{"compound": "(001) AlGa2OsTcGe surface", "space_group": "C2, monoclinic", "method": "r²SCAN", "remark": "may be polar", "surface energy [J/m2]": 1.89}